Relaxed structures from a DFT study of these cases:
- C on O's site with added H near the interface of amorphous HfO2 on amorphous InGa3Zn2O8
- C on O's site near the interface of amorphous HfO2 on amorphous InGa3Zn2O8

They can include metastable forms and reference structures, such as a clean host or a free molecule. Learned potentials proposed many of the starting structures, and made any amorphous part.

A periodic cell (Ga30Hf40In10O160Zn20), relaxed in r2SCAN:
260
Lattice="11 0 0 0 11 0 0 0 25.96" pbc="T T T"
Ga 0.918 4.895 0.203
O 0.647 1.42 0.49
Ga 1.9 9.342 0.593
O 4.584 5.671 0.728
O 0.683 7.974 0.72
O 4.47 10.938 0.658
O 10.303 5.835 0.936
O 3.546 8.431 0.946
Zn 4.886 1.86 0.968
In 9.685 2.453 1.041
O 7.688 9.947 1.326
O 1.9 5.627 1.653
O 7.265 5.857 1.671
Zn 7.318 0.836 1.763
Zn 7.16 7.954 1.845
In 9.8 9.873 1.858
O 1.024 10.357 1.896
O 3.255 2.01 2.088
O 6.277 2.658 2.131
Zn 5.751 4.593 2.073
Ga 1.466 1.359 2.179
Ga 4.635 9.788 2.151
Zn 2.771 3.895 2.345
Ga 0.525 6.843 2.261
O 9.172 7.832 2.304
O 9.369 0.901 2.467
O 0.885 3.217 2.539
Ga 8.952 5.566 2.533
O 8.962 3.696 2.563
In 3.517 6.86 2.555
O 5.377 8.115 2.909
O 5.834 0.096 3.064
O 1.689 7.912 3.223
O 4.155 4.856 3.377
O 3.344 10.234 3.378
Zn 7.592 2.848 3.644
O 10.616 5.844 3.553
Zn 4.08 1.054 3.714
Ga 1.492 9.757 3.693
O 1.202 0.831 4.013
Ga 0.359 4.2 4.016
O 10.362 9.713 4.015
O 8.161 6.113 4.228
In 10.136 0.893 4.52
In 9.201 7.952 4.487
Ga 6.823 10.698 4.555
O 7.283 8.947 4.74
O 3.676 7.006 4.779
Ga 5.654 7.909 4.829
O 8.073 1.099 4.892
O 10.399 3.067 5.102
O 1.709 4.943 5.138
O 3.642 2.088 5.224
O 6.69 3.55 5.163
Ga 3.574 5.152 5.191
Ga 7.305 5.209 5.553
O 1.759 9.6 5.558
O 5.975 6.441 5.857
Ga 2.964 8.29 5.904
O 5.957 0.399 6.032
In 1.937 1.211 6.053
O 4.677 8.943 6.121
Zn 5.111 2.866 6.191
O 10.24 7.679 6.325
Zn 0.978 6.16 6.51
O 10.867 0.362 6.553
Ga 7.561 1.33 6.732
Zn 0.138 9.381 6.654
O 4.146 4.5 6.812
Ga 10.519 3.508 6.9
Ga 4.844 10.454 7.141
O 8.067 5.27 7.253
O 2.103 7.516 7.35
O 1.037 2.579 7.441
O 3.164 0.16 7.489
O 10.653 5.226 7.483
O 9.1 2.427 7.55
Ga 9.287 6.675 7.631
O 6.348 2.348 7.711
O 8.401 10.932 7.707
Zn 6.191 6.693 7.777
O 7.737 7.872 7.927
Ga 10.022 0.806 8.213
Ga 7.51 9.546 8.579
Ga 4.228 4.736 8.694
O 0.439 9.808 8.668
O 5.795 10.218 8.681
In 7.707 3.658 8.779
O 4.578 6.775 8.901
Ga 2.217 10.487 8.922
Zn 1.963 2.804 9.027
O 6.118 4.94 9.115
Ga 2.832 7.379 9.081
Zn 5.447 1.647 9.298
O 3.906 2.971 9.34
O 2.473 5.477 9.255
O 9.942 7.164 9.384
O 3.291 9.159 9.595
O 1.826 0.886 10.005
Ga 10.948 8.595 9.972
O 9.878 1.207 10.092
O 9.167 4.112 10.163
O 8.296 9.914 10.28
O 7.021 2.275 10.489
Ga 9.449 5.85 10.633
O 1.413 7.577 10.637
O 6.112 8.375 10.644
Ga 4.804 9.716 10.61
O 4.734 0.543 10.673
In 5.837 6.316 10.737
Ga 8.147 0.805 10.814
O 1.557 3.367 10.865
Ga 1.672 5.318 10.865
O 7.939 6.64 11.247
In 3.295 1.857 11.345
Zn 0.62 0.3 11.394
Ga 7.801 8.489 11.403
In 10.441 3.014 11.513
O 10.95 5.289 11.529
O 4.792 4.862 11.635
O 10.881 9.503 11.713
Zn 6.126 3.308 12.089
Ga 1.001 8.083 12.47
O 4.558 9.376 12.452
O 7.913 0.54 12.603
O 2.285 5.944 12.576
O 2.324 0.567 12.765
O 10.749 1.303 12.826
O 4.346 2.783 12.916
Ga 3.436 4.433 12.958
O 10.589 7.218 13.203
O 7.928 8.779 13.203
Zn 9.507 10.402 13.209
O 1.701 3.606 13.518
O 9.975 3.834 13.497
Zn 5.99 8.997 13.624
Zn 3.254 10.099 13.586
Hf 0.349 5.328 13.654
O 7.143 3.105 13.824
O 2.093 8.416 13.925
O 6.28 5.529 14.059
O 7.721 5.641 14.114
Hf 1.402 1.732 14.176
Zn 8.759 7.33 14.323
Hf 7.351 1.068 14.484
O 3.975 5.097 14.622
Hf 3.283 6.997 14.86
O 5.076 7.91 15.018
O 8.943 10.759 15.037
Hf 8.724 4.122 15.095
O 5.568 1.805 15.174
Hf 5.494 3.855 15.162
O 9.973 5.802 15.155
O 6.148 10.405 15.222
O 0.656 10.941 15.238
O 1.53 5.836 15.28
O 2.976 1.807 15.485
O 3.273 10.164 15.514
O 8.601 2.149 15.635
O 0.504 2.446 15.944
O 7.979 7.772 16.211
Hf 4.511 0.556 16.324
Hf 10.088 0.919 16.259
Hf 1.477 9.433 16.302
O 7.012 4.458 16.405
Hf 6.249 8.816 16.531
O 2.792 7.721 16.666
O 10.933 7.926 16.704
Hf 0.201 5.883 16.806
O 4.434 3.627 17.027
O 9.845 4.321 17.046
Hf 2.239 2.806 17.12
O 10.33 10.341 17.599
O 6.053 1.159 17.69
O 5.489 7.25 17.702
Hf 9.223 8.524 17.758
O 4.913 9.802 17.805
O 1.647 4.612 17.852
Hf 6.844 5.819 17.869
O 3.547 1.488 17.988
O 7.552 9.694 17.981
O 2.198 10.02 17.997
O 9.554 1.753 18.087
Hf 3.634 8.152 18.486
O 1.132 1.881 18.616
O 8.355 6.808 18.668
Hf 5.274 2.772 18.751
Hf 10.419 3.509 18.831
O 10.834 5.824 18.896
O 6.018 4.725 19.22
O 1.72 7.657 19.201
Hf 6.519 0.015 19.327
Hf 10.108 0.346 19.409
Hf 2.745 0.392 19.507
O 3.764 6.283 19.483
O 10.107 8.467 19.598
O 6.995 2.118 19.836
O 8.871 4.367 19.833
Hf 1.758 5.681 19.823
O 4.737 0.926 20.095
O 3.463 9.464 20.155
O 0.849 10.76 20.278
O 8.394 10.817 20.253
O 4.189 3.383 20.381
O 0.772 3.942 20.418
Hf 9.504 6.33 20.395
O 9.968 2.045 20.591
Hf 0.881 8.744 20.667
O 6.214 9.691 20.985
Hf 4.689 5.263 21.087
O 2.437 1.577 21.223
Hf 7.823 3.247 21.274
O 0.369 6.747 21.329
O 8.169 7.569 21.344
Hf 0.654 2.317 21.63
O 2.668 5.611 21.673
O 6.63 4.839 21.788
O 5.317 7.11 21.936
Hf 4.455 9.023 21.938
Hf 8.132 9.525 21.865
Hf 4.326 1.998 22.021
O 10.287 9.476 21.983
O 9.076 5.317 22.227
O 2.343 8.414 22.172
O 6.33 2.147 22.483
O 4.283 10.951 22.564
O 4.266 3.971 22.854
Hf 7.231 6.541 22.856
O 8.781 2.739 23.02
Hf 1.701 6.724 23.085
O 0.584 3.484 23.218
O 0.461 0.934 23.32
O 7.232 8.583 23.495
O 8.679 10.694 23.523
Hf 10.677 10.151 23.8
Hf 9.686 4.371 23.926
O 0.367 8.205 23.959
O 3.245 1.732 24.084
O 4.343 8.891 24.072
Hf 7.189 2.13 24.389
O 5.869 5.891 24.43
O 3.192 6.317 24.382
O 0.37 5.787 24.498
O 8.646 6.359 24.523
O 6.136 0.262 24.633
Hf 3.983 10.852 24.596
Hf 1.341 2.175 24.745
Hf 4.21 4.423 24.769
O 1.988 10.334 25.017
O 8.114 3.84 25.154
Hf 7.507 9.894 25.172
O 5.502 2.961 25.351
Hf 10.235 7.35 25.393
Hf 4.702 7.398 25.405
O 9.619 9.364 25.526
O 10.741 3.513 25.563
O 2.402 3.829 25.562
Zn 7.286 5.463 25.778
O 8.252 1.196 25.888
O 6.412 8.251 25.956

A periodic cell (CGa30HHf40In10O159Zn20, charge -1), relaxed in r2SCAN:
261
Lattice="11 0 0 0 11 0 0 0 25.96" pbc="T T T"
O 6.246 8.405 0.019
Ga 0.855 4.833 0.176
O 0.631 1.329 0.385
Ga 1.799 9.356 0.553
O 4.501 5.734 0.743
O 4.279 10.982 0.665
O 0.473 8.094 0.844
O 10.265 5.826 0.938
O 3.429 8.449 0.916
Zn 4.775 1.881 0.981
In 9.741 2.433 1.092
O 7.7 9.961 1.306
Zn 7.288 0.849 1.699
O 1.821 5.513 1.657
O 7.17 5.85 1.695
Zn 7.07 7.966 1.776
In 9.792 9.799 1.808
O 1.058 10.372 1.943
Ga 1.412 1.294 2.131
O 6.222 2.615 2.135
Zn 5.704 4.566 2.073
Ga 4.503 9.766 2.091
O 3.165 2.03 2.175
Ga 0.502 6.773 2.258
O 9.011 7.774 2.326
O 0.591 3.038 2.375
O 9.348 0.85 2.46
Ga 8.883 5.61 2.521
In 3.464 6.763 2.467
O 8.898 3.72 2.552
Zn 2.624 3.844 2.685
O 5.231 8.073 2.862
O 5.776 0.054 2.975
O 1.709 7.847 3.149
O 4.234 4.897 3.369
O 3.353 10.162 3.481
Zn 7.553 2.857 3.623
O 10.581 5.802 3.55
Zn 4.059 1.009 3.705
Ga 1.512 9.656 3.729
Ga 0.156 4.073 3.88
O 10.318 9.633 3.961
O 1.184 0.766 4.06
O 8.158 6.053 4.271
In 10.096 0.793 4.492
O 1.892 4.277 4.547
In 9.066 7.945 4.48
Ga 6.753 10.651 4.462
Ga 5.457 7.876 4.72
O 7.109 8.886 4.684
O 8.028 0.98 4.917
O 3.473 6.899 4.875
O 10.244 2.97 5.032
O 6.595 3.56 5.084
Ga 3.46 5.048 5.152
O 3.688 1.978 5.264
Ga 7.221 5.184 5.548
O 1.64 9.317 5.585
O 5.897 6.428 5.726
O 5.878 0.252 5.963
In 1.91 1.247 6.02
Ga 2.774 8.024 6.139
Zn 5.071 2.899 6.18
O 4.589 8.694 6.334
O 9.775 7.891 6.426
O 10.835 0.319 6.523
Zn 0.04 9.308 6.68
Ga 7.481 1.115 6.759
Ga 10.448 3.415 6.805
O 4.058 4.523 6.818
Ga 4.753 10.383 7.102
O 7.994 5.173 7.238
O 1.044 2.635 7.328
O 10.575 5.162 7.286
O 3.043 0.017 7.387
Zn 5.69 7.223 7.432
O 9.101 2.304 7.548
O 6.337 2.326 7.567
Ga 9.133 6.628 7.607
O 2.038 7.458 7.721
O 8.343 10.754 7.758
Ga 9.966 0.625 8.184
O 7.452 7.664 8.166
Zn 0.933 5.904 8.314
O 0.396 9.844 8.646
O 5.807 10.413 8.588
In 7.722 3.611 8.687
Ga 4.205 4.687 8.744
Ga 7.452 9.413 8.822
O 4.538 6.681 8.87
Ga 2.207 10.356 8.903
Zn 1.767 2.692 9.033
O 3.771 2.891 9.122
Zn 5.506 1.536 9.16
O 10.213 6.936 9.199
O 6.013 4.656 9.432
Ga 2.861 7.41 9.469
O 2.373 5.492 9.618
O 3.474 9.198 9.571
O 1.979 0.799 9.972
O 9.976 1.001 10.012
Ga 10.709 8.727 10.012
O 7.234 2.012 10.085
O 8.924 9.386 10.128
In 6.281 6.593 10.241
O 8.962 4.133 10.361
O 6.4 8.797 10.437
Ga 9.561 5.856 10.646
O 1.337 7.889 10.597
O 4.85 0.725 10.741
Ga 4.88 9.902 10.671
O 1.19 3.171 10.793
Ga 8.368 0.83 10.962
O 8.153 6.87 11.12
Zn 0.542 0.488 11.167
In 3.364 2.061 11.178
Ga 1.9 4.849 11.473
Zn 7.209 3.293 11.603
O 3.607 4.074 11.704
O 10.969 5.339 11.695
Ga 7.904 8.805 11.662
O 4.94 6.721 11.844
O 0.066 9.648 11.837
In 10.308 3.142 12.001
O 7.584 10.671 12.168
O 4.522 9.427 12.391
O 8.543 1.959 12.458
Ga 4.926 5.025 12.524
Ga 1.125 8.089 12.492
O 2.066 6.378 12.813
O 2.938 1.048 12.949
O 0.137 1.317 12.879
C 6.596 4.285 13.091
H 7.273 5.152 13.098
Zn 5.639 8.054 13.169
O 1.352 3.83 13.333
O 7.547 8.206 13.337
O 10.564 7.46 13.401
Zn 10.363 10.466 13.449
Zn 3.449 10.265 13.632
O 9.757 4.157 13.832
Hf 0.206 5.563 13.864
Hf 7.403 0.878 14.046
O 2.116 8.657 14.04
Hf 1.705 2.083 14.09
O 4.194 5.222 14.377
Zn 8.93 7.57 14.51
O 5.694 2.017 14.724
Hf 3.163 6.917 14.671
O 8.862 10.714 14.683
O 4.905 7.942 14.964
Hf 5.605 4.009 15.086
O 0.366 10.587 15.11
O 8.489 2.154 15.332
O 1.611 5.722 15.346
O 6.106 10.617 15.272
O 3.151 2.582 15.526
O 3.208 10.662 15.514
O 10.009 5.975 15.609
O 7.2 5.12 15.74
O 0.578 2.009 15.781
Hf 9 4.155 15.773
Hf 9.94 0.83 16.082
Hf 4.616 0.954 16.13
O 7.97 7.966 16.118
Hf 1.562 9.423 16.152
Hf 6.149 8.859 16.404
O 2.72 7.662 16.596
O 10.985 8.082 16.758
O 10.927 4.061 16.979
O 5.405 3.946 17.144
Hf 0.636 6.169 17.065
Hf 1.843 2.957 17.169
O 10.003 10.372 17.508
O 5.956 1.188 17.632
O 5.486 7.178 17.577
O 8.431 4.241 17.745
Hf 9.107 8.474 17.752
O 3.481 1.818 17.897
O 9.542 1.814 17.871
Hf 6.802 5.575 17.852
O 4.875 9.721 17.858
O 2.087 10.085 17.91
O 2.148 4.808 17.999
O 7.425 9.632 17.954
Hf 3.687 8.05 18.42
O 1.04 1.787 18.622
O 8.231 6.815 18.682
Hf 5.262 2.8 18.837
Hf 10.055 3.623 18.868
O 10.744 5.727 18.899
O 1.665 7.49 19.001
Hf 10.064 0.406 19.248
Hf 6.403 10.917 19.226
Hf 2.659 0.466 19.324
O 6.118 4.686 19.531
O 10.131 8.408 19.555
O 3.846 6.398 19.658
O 6.913 2.051 19.812
Hf 1.784 5.599 19.916
O 4.615 0.908 20.006
O 3.264 9.393 20.087
O 8.355 10.785 20.12
O 0.756 10.763 20.197
O 0.732 3.89 20.337
O 8.88 4.508 20.288
O 9.843 2.068 20.448
O 4.136 3.423 20.441
Hf 9.456 6.487 20.443
Hf 0.96 8.746 20.501
O 6.123 9.723 20.928
O 2.353 1.556 21.153
Hf 4.734 5.298 21.197
Hf 7.584 3.27 21.256
O 0.4 6.767 21.27
O 8.039 7.669 21.321
Hf 0.55 2.265 21.502
O 2.655 5.586 21.75
Hf 8.087 9.616 21.804
Hf 4.36 9.029 21.864
O 10.241 9.442 21.94
Hf 4.193 1.989 22.003
O 6.628 4.895 22.037
O 5.274 7.165 22.016
O 2.269 8.429 22.148
O 6.207 2.134 22.501
O 9.13 5.73 22.51
O 4.23 10.944 22.53
O 8.686 2.792 22.905
O 4.224 3.956 22.911
Hf 7.223 6.676 22.959
O 0.48 3.445 23.113
Hf 1.62 6.753 23.071
O 0.411 0.917 23.231
O 7.139 8.722 23.474
O 8.649 10.754 23.485
Hf 10.643 10.137 23.734
Hf 9.672 4.33 23.826
O 3.166 1.698 24.024
O 0.33 8.196 23.977
O 4.249 8.905 24.02
Hf 7.099 2.205 24.388
O 3.081 6.344 24.416
O 0.292 5.775 24.502
O 5.772 5.96 24.477
Hf 3.922 10.845 24.561
O 6.067 0.313 24.697
Hf 1.266 2.151 24.658
Hf 4.129 4.472 24.79
O 8.414 6.686 24.767
O 8.025 3.955 25.008
O 1.916 10.296 24.957
Hf 7.482 9.942 25.137
O 5.424 3.004 25.402
Hf 10.175 7.345 25.389
Hf 4.611 7.445 25.364
O 10.663 3.48 25.511
O 2.318 3.804 25.472
O 9.59 9.418 25.494
Zn 7.206 5.488 25.796
O 8.208 1.31 25.882

A periodic cell (CGa30HHf40In10O159Zn20, charge +3), relaxed in r2SCAN:
261
Lattice="11 0 0 0 11 0 0 0 25.96" pbc="T T T"
Ga 0.89 4.829 0.211
O 0.607 1.272 0.394
Ga 1.844 9.3 0.565
O 4.541 5.697 0.713
O 0.665 7.908 0.735
O 4.324 10.954 0.672
O 10.264 5.792 0.938
O 3.5 8.428 0.919
Zn 4.778 1.866 0.992
In 9.732 2.409 1.099
O 7.674 9.931 1.344
Zn 7.272 0.829 1.729
O 1.841 5.471 1.709
O 7.218 5.847 1.664
Zn 7.114 7.937 1.808
In 9.771 9.825 1.856
O 1.012 10.296 1.927
Ga 1.397 1.254 2.135
O 6.227 2.59 2.142
Zn 5.749 4.55 2.071
Ga 4.526 9.742 2.112
O 3.155 1.983 2.165
Ga 0.505 6.749 2.273
O 9.111 7.78 2.299
O 0.593 2.998 2.381
O 9.323 0.844 2.494
Ga 8.911 5.55 2.509
In 3.467 6.741 2.466
O 8.888 3.678 2.557
Zn 2.647 3.8 2.69
O 5.256 8.04 2.852
O 5.773 0.029 3.009
O 1.695 7.832 3.165
O 4.264 4.871 3.354
O 3.338 10.132 3.468
Zn 7.559 2.808 3.634
O 10.585 5.76 3.559
Zn 4.057 0.977 3.69
Ga 1.498 9.639 3.727
Ga 0.186 4.038 3.882
O 1.173 0.724 4.049
O 10.308 9.627 4.02
O 8.143 6.049 4.227
In 10.087 0.781 4.513
In 9.082 7.915 4.463
Ga 6.756 10.612 4.483
O 1.917 4.236 4.564
Ga 5.477 7.846 4.699
O 7.124 8.848 4.686
O 3.488 6.873 4.846
O 8.023 0.942 4.95
O 10.244 2.941 5.025
O 6.619 3.52 5.105
Ga 3.492 5.02 5.132
O 3.703 1.932 5.258
Ga 7.219 5.167 5.501
O 1.638 9.328 5.594
O 5.894 6.399 5.716
O 5.897 0.181 6.012
In 1.918 1.217 5.994
Ga 2.775 8.019 6.072
Zn 5.082 2.855 6.151
O 4.584 8.664 6.333
O 9.733 7.873 6.443
O 10.83 0.306 6.559
Zn 0.004 9.301 6.633
Ga 7.472 1.057 6.775
Ga 10.445 3.345 6.794
O 4.081 4.493 6.815
Ga 4.741 10.344 7.128
O 7.971 5.165 7.209
O 1.077 2.641 7.292
O 10.532 5.096 7.31
O 3.044 0.013 7.399
Zn 5.655 7.211 7.396
O 6.312 2.267 7.579
O 9.095 2.25 7.559
Ga 9.137 6.575 7.584
O 2.033 7.419 7.655
O 8.32 10.706 7.818
Zn 1.033 5.809 8.078
Ga 9.951 0.57 8.218
O 7.388 7.578 8.292
In 7.7 3.581 8.585
Ga 4.244 4.654 8.71
O 0.352 9.82 8.667
O 5.762 10.31 8.657
Ga 7.437 9.367 8.841
O 4.523 6.661 8.872
Ga 2.17 10.337 8.871
Zn 1.798 2.631 8.987
Zn 5.465 1.569 9.199
O 3.785 2.883 9.167
O 10.16 6.922 9.193
Ga 2.819 7.393 9.396
O 6.047 4.639 9.467
O 2.37 5.461 9.52
O 3.419 9.168 9.562
O 1.954 0.772 9.959
Ga 10.709 8.674 10.019
O 9.918 0.964 10.063
O 7.191 2.091 10.11
In 6.263 6.621 10.162
O 8.919 9.276 10.181
O 9.049 4.046 10.278
Ga 9.693 5.746 10.533
O 6.419 8.78 10.535
O 1.321 7.823 10.589
Ga 4.842 9.884 10.619
O 4.833 0.704 10.766
O 1.196 3.136 10.755
Ga 8.316 0.972 11.01
Zn 0.516 0.425 11.137
In 3.304 2.009 11.195
O 8.156 6.524 11.204
Ga 1.889 4.856 11.283
Zn 7.476 3.57 11.447
O 0.07 5.323 11.634
O 3.497 4.04 11.725
Ga 7.885 9.037 11.707
O 5.126 6.598 11.92
O 0.103 9.642 11.877
In 10.411 3.084 12.001
H 8.032 6.766 12.162
O 7.628 10.769 12.268
O 4.481 9.354 12.353
O 8.47 2.079 12.525
Ga 1.167 8.084 12.472
Ga 4.66 5.012 12.656
O 2.122 6.352 12.842
O 0.126 1.292 12.861
C 6.458 4.271 12.902
O 2.922 1.028 12.975
Zn 5.642 8.046 13.152
O 7.638 8.006 13.177
O 10.591 7.448 13.306
O 1.223 3.684 13.469
Zn 10.482 10.49 13.52
O 9.612 4.279 13.609
Zn 3.452 10.254 13.602
Hf 0.243 5.537 13.768
Hf 7.529 0.893 14.136
O 6.878 4.371 14.092
O 2.07 8.679 14.067
Hf 1.662 1.916 14.212
O 4.204 5.253 14.494
Zn 9.055 7.729 14.514
Hf 3.119 7.003 14.755
O 9.039 10.773 14.803
O 5.881 2.026 14.905
O 4.965 7.913 14.961
O 0.625 10.997 15.11
O 6.238 10.555 15.197
O 9.835 6.015 15.344
O 8.649 2.219 15.352
O 3.355 2.533 15.441
Hf 8.728 4.242 15.432
O 1.505 5.814 15.393
Hf 5.144 3.813 15.51
O 3.222 10.636 15.495
O 0.72 2.352 16.04
O 8.008 7.975 16.123
Hf 10.107 1.039 16.204
Hf 1.542 9.512 16.223
Hf 4.765 0.688 16.252
Hf 6.197 8.872 16.371
O 6.955 4.67 16.491
O 2.769 7.839 16.586
O 10.927 8.05 16.699
Hf 0.211 6.026 16.925
O 10.004 4.284 17.023
Hf 2.286 2.938 17.252
O 4.451 3.896 17.35
O 10.238 10.449 17.505
O 4.897 9.932 17.596
O 6.121 1.316 17.678
O 5.451 7.375 17.686
Hf 9.166 8.617 17.773
O 3.596 1.531 17.904
O 1.7 4.721 17.935
O 9.61 1.856 18.009
O 7.479 9.73 17.959
O 2.185 10.059 17.962
Hf 6.692 5.895 18.058
Hf 3.596 8.225 18.458
O 8.325 6.836 18.615
O 1.193 1.949 18.695
Hf 5.298 2.785 18.945
Hf 10.435 3.573 18.943
O 10.806 5.827 18.936
O 1.693 7.691 19.165
Hf 6.56 0.047 19.332
Hf 10.135 0.417 19.355
O 6.037 4.739 19.444
Hf 2.762 0.445 19.451
O 3.775 6.367 19.535
O 10.08 8.497 19.576
O 8.841 4.411 19.842
O 7.028 2.134 19.896
Hf 1.776 5.747 19.886
O 4.755 0.974 20.061
O 3.529 9.518 20.085
O 0.847 10.778 20.214
O 8.444 10.836 20.206
Hf 9.475 6.374 20.425
O 9.998 2.091 20.543
O 4.131 3.414 20.468
O 0.798 3.983 20.458
Hf 0.844 8.783 20.669
O 6.244 9.754 20.963
O 2.452 1.547 21.219
Hf 4.666 5.3 21.198
O 0.35 6.782 21.325
O 8.15 7.605 21.347
Hf 7.786 3.327 21.35
Hf 0.676 2.304 21.628
O 2.654 5.649 21.724
O 6.592 4.865 21.93
Hf 4.455 9.056 21.908
Hf 8.154 9.571 21.876
O 5.322 7.157 21.95
O 10.299 9.494 21.991
Hf 4.284 2.02 22.105
O 2.333 8.448 22.121
O 9.058 5.325 22.225
O 6.298 2.181 22.517
O 4.308 10.962 22.563
O 4.228 3.993 22.92
Hf 7.226 6.59 22.899
O 8.764 2.741 23.022
Hf 1.677 6.768 23.119
O 0.553 3.471 23.204
O 0.472 0.92 23.27
O 7.238 8.631 23.498
O 8.698 10.711 23.543
Hf 10.702 10.156 23.835
Hf 9.672 4.364 23.938
O 0.335 8.193 23.963
O 4.319 8.892 24.034
O 3.214 1.698 24.065
Hf 7.149 2.148 24.43
O 5.845 5.936 24.444
O 3.15 6.345 24.406
O 0.349 5.771 24.51
O 8.622 6.368 24.534
Hf 3.945 10.829 24.593
O 6.095 0.269 24.691
Hf 1.304 2.159 24.725
Hf 4.167 4.45 24.841
O 1.934 10.259 24.968
O 8.073 3.856 25.138
Hf 7.51 9.927 25.184
O 5.451 2.969 25.401
Hf 10.214 7.329 25.407
Hf 4.684 7.425 25.381
O 2.364 3.797 25.527
O 10.708 3.464 25.553
O 9.629 9.361 25.562
Zn 7.251 5.461 25.775
O 8.235 1.198 25.903
O 6.374 8.301 25.951
